- BaLaCuSeS₂ (Cmcm): r2SCAN+rVV10 (remark: elastically unstable) D_calc 5.10 g/cm^3
- Ba₄Ir₂O₉ (P3̄m1): r2SCAN (remark: metallic, and in good metals electrons carry most of the heat) bulk-to-shear modulus ratio 1.84, P-wave velocity V_P 4.63 km s⁻¹, v_t 2.60 km s⁻¹, v_m 2.90 km s⁻¹, Debye temperature θ_D 343 K, κ_min 0.87 W m⁻¹ K⁻¹